Task: estimate the PBE result for CoTiNi2Ge4 in Pm (+1% biaxial strain in the (100) plane).
Answer: volume 15 Å³/atom

Q: What does PBEsol give for tetragonal TiNbSr2O6 in P4/mmm, no. 123 (4 GPa)?
A: The volume is 12 Å³/atom.